{"formula": "Rh4InSe8", "sg": "F-43m, #216", "case": "I-on-Se substitution (I_Se) (3-fold site), with 3.12% iodine", "xc": "HSE06", "density of states within about 0.4 eV of the Fermi level [states/eV per atom]": 0.444}
{"formula": "Ba6Au3Cu9Zn2As10", "sg": "P2, #3", "case": "dopants far apart", "xc": "PBEsol", "density of states within about 0.4 eV of the Fermi level [states/eV per atom]": 0.312}
{"formula": "B6C", "sg": "R-3m, #166", "xc": "r2SCAN", "remark": "doubtful: the average over energy may be far from the value at the Fermi level itself, and can even change the other way", "density of states within about 0.4 eV of the Fermi level [states/eV per atom]": 0.137}
{"formula": "Y3NbRu4", "sg": "P4/mmm, #123", "case": "Ni-on-Ru substitution (Ni_Ru) (8-fold site), 1 in every 16 substituted", "xc": "r2SCAN", "density of states within about 0.4 eV of the Fermi level [states/eV per atom]": 0.452}
{"formula": "Hf6RuGa2", "sg": "P-62m, #189", "case": "Cd-on-Ga substitution (Cd_Ga), 1 in every 6 substituted", "xc": "r2SCAN+SOC", "density of states within about 0.4 eV of the Fermi level [states/eV per atom]": 0.959}
{"formula": "Co2Pd7Ni5", "sg": "P3m1, #156", "case": "Mn-on-Ni substitution (Mn_Ni) (site 4 of 5), with 6.67% manganese", "xc": "r2SCAN+rVV10", "density of states within about 0.4 eV of the Fermi level [states/eV per atom]": 1.037, "spin polarisation near the Fermi level [%]": -64.68, "net spin moment of the cell [μB]": 33.81, "largest spin moment on one atom [μB]": 3.913}
{"formula": "Y8CN3", "sg": "R-3m, #166", "xc": "r2SCAN", "density of states within about 0.4 eV of the Fermi level [states/eV per atom]": 0.679}
{"formula": "MgVGaO4", "sg": "Imma, #74", "xc": "PBEsol", "density of states within about 0.4 eV of the Fermi level [states/eV per atom]": 0.367, "spin polarisation near the Fermi level [%]": 90.84, "largest spin moment on one atom [μB]": 1.548}
{"formula": "Ag3SnSe3", "sg": "R-3, #148", "case": "Ge-on-Sn substitution (Ge_Sn), 1 in every 4 substituted", "xc": "PBEsol", "density of states within about 0.4 eV of the Fermi level [states/eV per atom]": 0.308}
{"formula": "Cu2ZnAsS4", "sg": "I-42m, #121", "case": "P-on-S substitution (P_S), 1 in every 16 substituted", "xc": "PBEsol", "density of states within about 0.4 eV of the Fermi level [states/eV per atom]": 0.298}
{"formula": "K2Mo3As3", "sg": "P-6m2", "case": "P substituting for As (site 1 of 2), 1 in 12", "xc": "r2SCAN+D3(BJ)", "density of states within about 0.4 eV of the Fermi level [states/eV per atom]": 0.483}
{"formula": "InBP2", "sg": "P3m1, #156", "case": "Fe-on-In substitution (Fe_In) (site 1 of 2), 1 in every 8 substituted", "xc": "r2SCAN", "density of states within about 0.4 eV of the Fermi level [states/eV per atom]": 0.177}
{"formula": "ZrPd6Si4", "sg": "P-6m2, #187", "xc": "HSE06", "density of states within about 0.4 eV of the Fermi level [states/eV per atom]": 0.307}
{"formula": "LuB2C", "sg": "Pbam, #55", "case": "neutral Lu vacancy (V_Lu), 32-atom simulation cell", "xc": "LDA", "density of states within about 0.4 eV of the Fermi level [states/eV per atom]": 0.185}
{"formula": "rock-salt ZrN", "sg": "Fm-3m", "case": "H substituting for N, 1 in 16", "xc": "r2SCAN+rVV10", "density of states within about 0.4 eV of the Fermi level [states/eV per atom]": 0.306}
{"formula": "Ba6Mg7", "sg": "R-3m, #166", "case": "Pb-on-Mg substitution (Pb_Mg) (3-fold site), 1 in every 14 substituted", "xc": "GAM", "density of states within about 0.4 eV of the Fermi level [states/eV per atom]": 1.011}
{"formula": "SrCaCu2P2", "sg": "P-3m1", "xc": "r2SCAN-L", "remark": "doubtful: the average over energy may be far from the value at the Fermi level itself, and can even change the other way", "density of states within about 0.4 eV of the Fermi level [states/eV per atom]": 0.152}
{"formula": "Nb4SnC2P", "sg": "P-6m2, #187", "case": "Al-on-Sn substitution (Al_Sn), 1 in every 4 substituted", "xc": "r2SCAN", "density of states within about 0.4 eV of the Fermi level [states/eV per atom]": 0.410}
{"formula": "CaRu2Ga5", "sg": "C2/m", "xc": "HISS", "density of states within about 0.4 eV of the Fermi level [states/eV per atom]": 0.307}
{"formula": "WMo2Al", "sg": "P4_2/mmc, #131", "case": "Re-on-W substitution (Re_W), 1 in every 8 substituted", "xc": "r2SCAN-L", "density of states within about 0.4 eV of the Fermi level [states/eV per atom]": 0.451}
{"formula": "Ba2Pd4AuSb3", "sg": "P-4m2, #115", "case": "neutral Sb vacancy (V_Sb) (5-fold site), 30-atom simulation cell", "xc": "HSE06", "density of states within about 0.4 eV of the Fermi level [states/eV per atom]": 0.347}
{"formula": "Pt3In2", "sg": "P63/mmc", "case": "Re substituting for Pt, 1 in 24", "xc": "r2SCAN", "density of states within about 0.4 eV of the Fermi level [states/eV per atom]": 0.295}
{"formula": "Ra2CaPtO6", "sg": "Fm-3m", "case": "neutral Ca vacancy, 40-atom cell", "xc": "r2SCAN", "density of states within about 0.4 eV of the Fermi level [states/eV per atom]": 0.688}
{"formula": "PdHgRh2O6", "sg": "Cmmm, #65", "case": "F-on-O substitution (F_O) (2-fold site), 1 in every 18 substituted", "xc": "r2SCAN", "density of states within about 0.4 eV of the Fermi level [states/eV per atom]": 0.583}